Q: What does r2SCAN-D4//ωB97X-D3(BJ) give for dissociative electron ionisation of an isolated GaH₃(AsH₃) molecule into GaH₂(AsH₃)⁺, atomic hydrogen and 2 outgoing electrons (remark: not checked against measurements)?
A: The reaction threshold energy from thermochemistry at 0 K is 9.42 eV.

Task: estimate the ωB97M-V//ωB97X-D3(BJ) result for gaseous OsO (name: osmium monoxide) (remark: a ground state's spin is unsure; spin-contaminated; lacks the spin-orbit correction).
Answer: ΔE_elec(triplet − singlet) 0.00 eV and E_elec(quintet) − E_elec(singlet) 0.01 eV

Task: estimate the r2SCAN + T-matrix and Boltzmann transport result for P on Ga's site in α-Ga2O3 in R-3c (neutral, 1e20 defects/cm³, averaged over directions) (remark: this method missed its lab check).
Answer: reduction in lattice thermal conductivity at 300 K 13 % and increase in thermal resistivity at 300 K 9.1 m K/kW

Task: estimate the ωB97M-V//r2SCAN+rVV10 result for the reaction Hf* + 4 F* + 2 SiBr4(g) → Hf vacancy + HfF2Br2(g) + 2 SiFBr3(g) at a top Hf atom (originally bonded to 6 F) on amorphous HfOF2 (1.39 nm² cell) (remark: r2SCAN+rVV10 missed its lab check on which materials etch; one site of one small amorphous model).
Answer: overall reaction energy, normalized per atom removed 2.36 eV

Q: What does r2SCAN meta-GGA give for the coherent twin boundary on (111) in ZnTe in F-43m, no. 216 (a rotation twin, under 2% tensile biaxial strain in the plane, repeated every 35 Å) (remark: not checked against measurements)?
A: The calculated energy gap E_g of the pristine crystal (no fault) is 1.533 eV.

Task: estimate the rev-vdW-DF2 result for a freestanding 2H-phase WS₂ monolayer with one S atom replaced by C under 4% in-plane biaxial tension (remark: such values missed their lab check).
Answer: (0/-) thermodynamic transition level above the valence band edge 1.07 eV, (0/-) thermodynamic transition level below the conduction band edge -0.07 eV and vacuum-referenced (0/-1) charge transition level -4.66 eV

Q: What does r2SCAN+rVV10 give for the short-circuited Ru(0001)/Pca2_1-Hf₀.₅Zr₀.₅O₂(111)/Ru(0001) heterostructure (6 cation planes thick, ordered alloy, at -2% biaxial strain, hcp Ru strained to fit the film, abrupt single-domain model, polarization counted from cubic fluorite) (remark: not checked against measurements)?
A: The zero-field out-of-plane polarisation of the structure at the film centre, referenced to the cubic fluorite phase is 38.6 μC/cm2, the electric flux density D at mid-thickness of the film is 39.3 μC/cm2, the ε_zz at the film center (relative to bulk at the same in-plane lattice) is 0.0 % and the average out-of-plane polar cation–anion displacement in the bulk is 0.19 Å.

Q: What does r2SCAN ΔSCF on r2SCAN+rVV10 geometries give for a C atom (bonded to 3 H and Si; C-Si 1.86 Å; one of 5 alike) of intact adsorbed SiMe3(NHSiMe3) on Rh(111) (clean surface) (coverage 1.01 per nm²) (remark: its lab check passed, but had no case like this; at best metastable, as a reacted form is lower)?
A: The E_B(C 1s) (E_F = 0, calibrated to one experimental line) is 283.74 eV.

Task: estimate the ωB97M-V//ωB97X-D3(BJ) result for gaseous InF2(C2H4) (name: (ethylene)difluoroindium) (remark: not checked against measurements).
Answer: adiabatic ionization potential 7.71 eV

Task: estimate the r2SCAN + spin-orbit coupling + Boltzmann transport with a constant mean free path result for ZrCuSiP in P4/nmm, no. 129 (r2SCAN structure) (remark: the same calculation in r2SCAN missed its lab check; so anisotropic that a polycrystal's value can lie far from the mean).
Answer: Hall carrier concentration n_H at 295 K (from the magnitude of the mean R_H) 0.745 ×10²² cm⁻³ and carrier Hall mobility normalised to a mean free path of 1 nm at 295 K 2.62 cm² V⁻¹ s⁻¹

Task: estimate the r2SCAN+rVV10 result for wurtzite AlN with Y on 16.7% of the cation sites (stress-free, one quasi-random Al40Y8N48 cell).
Answer: low-frequency dielectric constant for E ⊥ c, clamped cell 9.15 and clamped static relative permittivity along the c axis 11.35

Q: What does RPBE on rescaled r2SCAN geometries give for a free-standing 1.4 nm thick (110) film of Ta in Im-3m, no. 229 (6 atomic layers, 300 K, current along [001]) (remark: not checked against measurements)?
A: The ballistic conductance divided by width (G_b/W) is 29.3 G₀/nm, the ballistic conductance per unit cross-sectional area is 1.60 ×10¹⁵ S/m², the ballistic conductance per unit area normalised by its bulk value is 0.918 and the ratio of electrical conductivity to that of the bulk for a common constant relaxation time is 0.840.

Task: estimate the DFT-LDA result for a 4-layer stack of MoSe2 in AbA CaC AbA BcB stacking (sites lettered from the bottom, anions in capitals) (remark: not checked against measurements).
Answer: lattice constant set equal to that of the freestanding monolayer 3.244 Å, potential step ΔV (upper minus lower vacuum) -69.0 mV and vertical 2D polarization (up is positive) -0.611 pC/m

Task: estimate the PBEsol + Landauer transport result for the bcc W(110)/fcc Cu(111) interface with 7 O atoms/nm² (listed from the bottom up, matched at 14:18 surface cells, strained by up to 1.3%, each crystal's close-packed rows turned from the last one's by 6°) (remark: the same calculation in r2SCAN missed its lab check on sharp joins of pure metals; an idealized interface).
Answer: resistance-area product 1.67 fΩ m², average electron reflection coefficient, incident from the bottom W 57.8 %, mean electron reflectivity seen from the upper Cu 66.6 % and G/A (Landauer) 0.3729 ×10¹⁵ S/m²

Q: What does r2SCAN meta-GGA give for RuSi in Pm-3m, no. 221 (in tension along [110], other stresses relaxed)?
A: The E (small strain) is 241 GPa.

Task: estimate the r2SCAN-D4//ωB97X-D3(BJ) result for gaseous BHEt2 (name: diethylborane).
Answer: adiabatic ionization potential 9.16 eV

Task: estimate the transition-state theory on optB88-vdW//r2SCAN+rVV10 result for the reaction Mo(NtBu)2(NMe2)2 → Mo(NtBu)2(NMe2)* + NMe2* (Mo(NtBu)2(NMe2)2 = bis(tert-butylimido)bis(dimethylamido)molybdenum) at a full inhibitor layer of ethanol (bound by EtOH → C2H5O* + ½ H2; 6.7 per nm²), less one molecule per cell, on bare TiN(100) (1.78 nm² cell, gas at 10 Pa) (remark: not checked against measurements; with estimated vibrations).
Answer: Arrhenius activation energy of the surface reaction starting from the adsorbed state at 250 °C 1.91 eV, log10 k_fwd (k_fwd in s⁻¹, adsorbed reactant) at 250 °C -9.8 and log₁₀ of the forward reaction rate per surface site (s⁻¹) at 250 °C, back reaction ignored -17.7

Task: estimate the r2SCAN meta-GGA result for an O atom (bonded to 1 Ga and 2 Zn; 3.59 Å from the defect) at interstitial H (charge +1; as a hydroxyl; nearest metals Zn at 2.4 Å, In at 2.5 Å, Zn at 2.8 Å, Zn at 2.9 Å and Ga at 3.2 Å) in a-InGaZnO₄ at a low density of 4.75 g/cm³ (remark: not checked against measurements; a learned potential made the glass; includes a lasting rearrangement of the glass; without the cell's charged background, about 0.2 eV higher per unit of positive charge; with the core hole its sign may differ).
Answer: initial-state ΔBE(O 1s) vs. the O mean in the defect-free film -0.04 eV and initial-state oxygen 1s core-electron binding energy minus that of the same atom without the defect 0.18 eV

Task: estimate the PBEsol ΔSCF on HSE06 geometries result for an O atom (bonded to 1 Al at 1.82 Å and 2 Hf at 2.07 to 2.17 Å; 1.6 Å from the defect's centre; 1.3 Å into the amorphous HfO2 from the interface) at an O vacancy (charge +1; spin moment 1 μB; 1.7 Å into the amorphous HfO2 from the interface) in a stack of amorphous HfO₂/amorphous Al₂O₃ heterostructure (remark: atoms' shifts narrowly missed their lab check; one small model of the interface; includes a wider rearrangement of the stack; the carrier is trapped on other atoms nearby).
Answer: initial-state contribution to the O 1s core-level shift relative to the mean line position inside defect-free amorphous HfO₂ 0.15 eV and O 1s CLS, screening part (ref. mean line inside defect-free a-HfO₂) 0.21 eV

Q: What does r2SCAN+rVV10 on r2SCAN geometries give for amorphous Ga₂O₃ with one added Ru atom (Fermi level at mid-gap) (remark: not checked against measurements; a learned potential made the glass)?
A: The minimum-energy charge state q is 3 e.

Task: estimate the rev-vdW-DF2//r2SCAN+rVV10 result for the reaction [C4H9S]* + Ru(tmm)(CO)3 → [C4H9S]Ru(tmm)(CO)2* + CO (Ru(tmm)(CO)3 = tricarbonyl(trimethylenemethane)ruthenium) at a full inhibitor layer of butanethiol (bound by BuSH → C4H9S* + ½ H2; 6.1 per nm²) on bare Cu(111) slab (1.48 nm² cell) (remark: not checked against measurements; from a constrained structure, not a true saddle).
Answer: apparent activation energy relative to the separated reactants 7.51 eV and reaction barrier from the adsorbed state 7.78 eV

Task: estimate the ωB97M(2)//PBE0-D3(BJ) result for the gas-phase reaction Se(OEt)2 → SeH(OEt) + MeCHO (remark: not checked against measurements).
Answer: one-step activation enthalpy at 298 K 191.7 kJ/mol

Task: estimate the HISS result for an interstitial H atom complexed with an interstitial H atom in monoclinic HfO₂ in P2₁/c, no. 14 (net spin 1 μB at charge +1 and 0 μB at charge 0, in a metastable form at charge 0) (remark: one charge is never the lowest (negative U); a lower electronic state was found; such values missed their lab check).
Answer: lattice relaxation energy in charge state +1, starting from the relaxed structure of charge state 0 0.88 eV, dimensionless Huang–Rhys coupling constant S for the defect relaxing in charge state +1 from its charge 0 geometry 24, effective vibrational energy ħΩ of the charge +1 state along the +1/0 configuration coordinate 28 meV, lattice relaxation energy in charge state 0, starting from the relaxed structure of charge state +1 0.62 eV, dimensionless Huang–Rhys coupling constant S for the defect relaxing in charge state 0 from its charge +1 geometry 16 and effective vibrational energy ħΩ of the charge 0 state along the +1/0 configuration coordinate 27 meV

Q: What does optB88-vdW on rev-vdW-DF2 geometries give for an ordered monolayer of the thiol C11H24OS (R-SH → RS* + ½ H2, R = 11-hydroxyundecyl) on unmodified molybdenum (110) (3.58 molecules per nm², 1 per cell) (remark: this kind of calculation missed its lab check; such changes were mostly too negative; noisy by about 0.05 eV)?
A: The work function difference (coated minus uncoated) is -1.34 eV.